When orthorhombic ScPdGa (101) [Pnma] (terminated by Ga over Pd) is calculated with DFT (r2SCAN), the work function is 4.0 eV. When B2 VMn (100) (terminated by V over Mn) is calculated with DFT (r2SCAN), the work function is 3.4 eV. When orthorhombic HfFeSi2 (011) [Immm] (terminated by Si over Fe) is calculated with DFT (r2SCAN), the work function is 4.4 eV. When orthorhombic La5Si2Bi2 (110) [Cmce] (terminated by half a plane of La over La and Si) is calculated with r2SCAN+rVV10, the work function is 2.9 eV. When monoclinic Cu2SiTe3 (021) [Cc] (terminated by Cu over Te, Cu, Te and Cu) is calculated with r2SCAN+rVV10, the work function is 4.8 eV. We ran r2SCAN+rVV10 on rock-salt yttrium monotelluride (111) (terminated by Te over Y) and found that its work function is 4.9 eV. We ran DFT (r2SCAN) on the (100) surface of Y5Si4 [P21/c] (ending in Si over Y and Y) and found that its work function is 4.5 eV. When the (001) surface of BaIn4 [I4/mmm] (ending in In over 2 In) is calculated with DFT (r2SCAN), the work function is 4.1 eV. We ran DFT (r2SCAN) on tetragonal Mo2MnB2 (100) [P4/mbm] (terminated by B over Mo) and found that its work function is 4.4 eV. When Mn (I-43m) is measured, the work function is 3.9 eV (polycrystal, preferred literature value). When the (110) surface of Mn [P4132] (ending in 2 Mn over Mn) is calculated with DFT (r2SCAN), the work function is 4.0 eV. We ran DFT (r2SCAN) on tetragonal HfRh4Zn2Ga (101) [P4/mmm] (terminated by half a plane of Zn over Rh) and found that its work function is 4.3 eV. We ran DFT (r2SCAN) on hexagonal PrVGe3 (10-11) [P63/mmc] (terminated by half a plane of Ge over Ge) and found that its work function is 4.3 eV.